Simulation summary

Task: estimate the DFT (PBE) result for Ga2S2Se (No. 164).
Answer: density of states within about 0.2 eV of the Fermi level 0.455 states/eV per atom

Q: What does DFT (PBE) give for NbTiC2 (No. 123)?
A: The density of states within about 0.2 eV of the Fermi level is 0.324 states/eV per atom and the mean Fermi velocity is 6.217 10⁵ m/s.

Q: What does r2SCAN meta-GGA give for MnP-type NiGe?
A: The density of states within about 0.2 eV of the Fermi level is 0.279 states/eV per atom.

Q: What does DFT (PBEsol) give for TiMoCSn (No. 25)?
A: The density of states within about 0.2 eV of the Fermi level is 1.109 states/eV per atom.

Task: estimate the DFT-LDA result for Cu2AgTaTi (No. 107).
Answer: density of states within about 0.2 eV of the Fermi level 0.997 states/eV per atom

Q: What does DFT (PBEsol) give for CoBa2HgO4 (No. 123) (uniaxially strained by +1.5% along [100], zero transverse strain)?
A: The density of states within about 0.2 eV of the Fermi level is 0.357 states/eV per atom, the spin polarisation near the Fermi level is -54.48 %, the largest spin moment on one atom is 1.653 μB, the energy relative to the unstrained cell is 1.317 meV/atom and the uniaxial stress, positive in tension is 1.781 GPa.

Q: What does AM05 give for Ta2NbMoP4 (P3m1) (+3% biaxial strain in the (0001) plane)?
A: The density of states within about 0.2 eV of the Fermi level is 0.284 states/eV per atom, the energy relative to the unstrained cell is 24.04 meV/atom and the mean in-plane stress, positive in tension is 8.409 GPa.

Task: estimate the DFT (PBE) result for Ga2LiAu (No. 225).
Answer: density of states within about 0.2 eV of the Fermi level 0.289 states/eV per atom and mean Fermi velocity 10.39 10⁵ m/s

Task: estimate the RPBE result for CsCl-type TmCd (Pm-3m).
Answer: density of states within about 0.2 eV of the Fermi level 3.860 states/eV per atom, mean Fermi velocity 0.932 10⁵ m/s, spin polarisation near the Fermi level -84.30 % and largest spin moment on one atom 1.531 μB

Q: What does LAK give for MoTiS4 (No. 187) (ε_[1-100] = +0.75%, uniaxial) (remark: doubtful: the average over energy may be far from the value at the Fermi level itself, and can even change the other way)?
A: The density of states within about 0.2 eV of the Fermi level is 0.141 states/eV per atom.

Task: estimate the DFT (PBEsol) result for NiPtCoFe (No. 47) (-1% (001) biaxial strain).
Answer: density of states within about 0.2 eV of the Fermi level 0.741 states/eV per atom, mean Fermi velocity 3.608 10⁵ m/s, spin polarisation near the Fermi level -45.35 % and largest spin moment on one atom 2.893 μB

Q: What does DFT (PBE) give for SnAgLi2 (No. 216)?
A: The density of states within about 0.2 eV of the Fermi level is 0.271 states/eV per atom, the mean Fermi velocity is 9.965 10⁵ m/s, the Drude plasma energy (mean over directions) is 6.419 eV and the resistivity times mean free path, ρλ (mean over directions) is 12.29 10⁻¹⁶ Ω m².

Task: estimate the rev-vdW-DF2 result for CrWTe4 (No. 187) (+2.4% equibiaxial strain in (0001), other strain components zero).
Answer: density of states within about 0.2 eV of the Fermi level 0.390 states/eV per atom, spin polarisation near the Fermi level 79.30 %, largest spin moment on one atom 2.395 μB, energy relative to the unstrained cell 11.15 meV/atom and mean in-plane stress, positive in tension 2.796 GPa

Q: What does DFT (PBEsol) give for NbZrPb2O6 (No. 99)?
A: The density of states within about 0.2 eV of the Fermi level is 0.280 states/eV per atom.

Task: estimate the DFT (PBEsol) result for Cu3In (Pm-3m) (on the lattice of Ag3In).
Answer: density of states within about 0.2 eV of the Fermi level 0.360 states/eV per atom and mean Fermi velocity 10.16 10⁵ m/s

Q: What does DFT (PBEsol) give for Ba2CaIrO6 (Fm-3m) (remark: doubtful)?
A: The density of states within about 0.2 eV of the Fermi level is 0.407 states/eV per atom.